First-principles data

Crystal, Space group, Case, Theory, Remark, Result
reaction Cu(P(CH3)3)(Cp)* + H* → Cu(P(CH3)3)* + CpH* on Al/Cu-terminated η2-CuAl(001) (axes b < c < a), -, -, harmonic transition-state theory on RPBE//rev-vdW-DF2, "the saddle is only one stage's, and another may be higher; DFT didn't follow the whole path", "log10 of the forward rate constant in s⁻¹ (200 °C, per site at unit coverages) 6.7; log10 of the forward rate constant in s⁻¹ (300 °C, per site at unit coverages) 7.7; log10 of the forward rate constant in s⁻¹ (400 °C, per site at unit coverages) 8.4; log10 of the backward rate constant in s⁻¹ (300 °C, per site at unit coverages) 0.3"
bare W(100), -, "one impact of a neutral 25 eV He atom, incident along the normal, on a line that passes 0.93 Å from W at the top and 1.44 Å from W 1.5 Å below the top, slab at 0 K", r2SCAN+rVV10 on r2SCAN geometries, "not checked against measurements; one trajectory, not a mean", "lasting energy change (of the relaxed slab holding the He and whatever left it, at rest, over the untouched slab and the free projectile) 6.21 eV"
O vacancy near the interface of SiO2 on Si0.5Ge0.5(001) at the in-plane lattice constant of Si, -, "0.9 Å into the Si0.5Ge0.5 from interface 1, total charge 0, reaction: Si-Si + HF → Si-F + H-Si", HSE06 + transition-state theory with a kT/h prefactor, one path at one site in one model; not checked against measurements, log10 of the zero-point-corrected reverse rate per second (at 125 °C) -17.4; log10 of the zero-point-corrected reverse rate per second (at 400 °C) -4.8
TaN(001)/a-Al2O3/TaN(001) MIM structure, -, O atom (bonded to 3 Al at 1.80 to 1.90 Å; 3.8 Å into the amorphous Al2O3 from the electrode's outer plane) in a stack, PBEsol ΔSCF on r2SCAN geometries, "atoms' shifts narrowly missed their lab check; one small model of the interface; the stack has a lower, rebuilt form; the shift's zero is unsure by a few tenths of an eV", core-level O 1s binding-energy shift (relative to the mean line 3 to 5.5 Å from the metal in the amorphous Al2O3) -0.54 eV; initial-state part of the O 1s shift (relative to the mean line 3 to 5.5 Å from the metal in the amorphous Al2O3) -0.48 eV; final-state (screening) part of the O 1s shift (relative to the mean line 3 to 5.5 Å from the metal in the amorphous Al2O3) -0.06 eV
"Ru(0001), with a quarter layer of O in hcp hollows (2×2)", -, "Cl atom (bonded to Nb; one of 2 alike) of intact adsorbed NbCl5, coverage 0.99 per nm²", PBEsol ΔSCF on r2SCAN+rVV10 geometries, not checked against measurements, "core-level Cl 2p3/2 binding-energy shift (relative to Cl bonded to Nb in gaseous NbCl5, a mean over 5 such atoms, after adding the adsorbate-free surface's work function) -2.87 eV"
α-alumina, -, "Ge-on-Al substitution next to a Si-on-Al substitution, charge +1, spin 1/2, about C1 symmetry, nucleus: O with 3 Al at 1.84 to 1.94 Å and 1 Ge at 2.14 Å, 2.14 Å from the atom with the most spin", HSE06, this charge is never the stable one, principal ¹⁷O hyperfine value (smallest in size) -57.6 MHz; principal ¹⁷O hyperfine value (middle in size) -57.7 MHz; principal ¹⁷O hyperfine value (largest in size) -95.9 MHz; core-polarization part of the isotropic ¹⁷O hyperfine coupling 9.44 MHz
4H-silicon carbide, -, "B-on-C substitution next to an interstitial F atom, 4H polytype, charge +2, Cs symmetry, local vibrational mode: the highest of 2, mainly a stretch of F-B", PBEsol at r2SCAN's lattice, -, harmonic wavenumber 1042 cm-1
wurtzite AlN, P63mc, "Ca on Al's site next to interstitial H, charge 0, Cs symmetry, local vibrational mode: the 2nd highest of 3, a bend or wag of H across its bond to N", r2SCAN, -, share of the mode's kinetic energy (on the defect's H) 0.90; share of the mode's kinetic energy (on an N 1.02 Å from the defect's H) 0.03; angle of the motion from the c axis (for the defect's H) 19 degrees
reduced-density amorphous InGaZnO4 (ρ = 5.24 g cm⁻³), -, "O atom (of a hydroxyl; neighbours Ga at 1.93 Å (which has 4 O), In at 2.36 Å (6 O), Zn at 2.44 Å (5 O); H at 0.967 Å; 0.97 Å from the defect) at interstitial H (charge +1; as a hydroxyl; nearest metals Ga at 2.5 Å, Zn at 2.7 Å, In at 2.9 Å, Ga at 3.0 Å and In at 3.0 Å), broadening width 1 eV, energies corrected to reproduce the experimental peak in ZnO", r2SCAN with half a core hole, not checked against measurements; a learned potential made the glass, peak cross-section of the O K-edge absorption (1st of 3 peaks) 1.00 Mb; peak cross-section of the O K-edge absorption (2nd of 3 peaks) 1.30 Mb; peak cross-section of the O K-edge absorption (3rd of 3 peaks) 0.93 Mb
bare RuAl(110), -, "ordered monolayer of the amine C10H6F17N (R-NH2 → RNH2*, R = 1H,1H,2H,2H-perfluorodecyl)", BEEF-vdW on rev-vdW-DF2 geometries, "not checked against measurements; r2SCAN+rVV10's magnetism here may be an artefact; a small difference, which magnifies errors", "reaction energy per added molecule (on going from 2.28 to 2.66 per nm², negative if favourable) -1.5 eV; reaction energy per added molecule (on going from 2.66 to 3.19 per nm², negative if favourable) -1.1 eV"
reaction Ni(CH2CHCH2)(Cp)* → Ni(CH2CHCH2)* + (Cp)* on Ni-terminated δ-Ni2Si(100) (axes b < a < c) precovered with 1.9 CH2CHCH2 per nm², -, slab cell with a surface area of 1.05 nm², harmonic transition-state theory on r2SCAN+rVV10//rev-vdW-DF2, "the same calculation in rev-vdW-DF2 missed its lab check on clean surfaces' barriers; the layer rearranges into a higher form than its reference, and a lower one may exist; an adsorbate's ring lies on the surface, and has nearly left its metal; may be too fast, as any rise to the separated fragments isn't counted", log10 of the forward rate constant in s⁻¹ (200 °C) 10.4; log10 of the forward rate constant in s⁻¹ (300 °C) 10.9; log10 of the forward rate constant in s⁻¹ (400 °C) 11.2
amorphous indium gallium zinc oxide with an atomic ratio of In:Ga:Zn = 2:1:1, -, "O atom (neighbours Ga at 1.86 Å (which has 4 O), Ga at 1.90 Å (3 O), Zn at 1.99 Å (4 O); 3.15 Å from the defect) at an O vacancy with one H 2.6 Å away (charge -1; as H on metal; the missing O was bonded to 1 In, 1 Ga and 2 Zn; the metals nearest to the vacant site are Ga at 1.6 Å, In at 1.7 Å, Zn at 2.2 Å, Zn at 2.3 Å and Zn at 3.6 Å)", LAK ΔSCF on r2SCAN geometries, "not checked against measurements; a learned potential made the glass; metals trap two of the electrons, and in HSE06 such forms are almost never as stable as charge +1; without the cell's charged background, about 0.2 eV higher per unit of positive charge", core-level O 1s binding-energy shift (relative to its element's mean in the defect-free film) 0.27 eV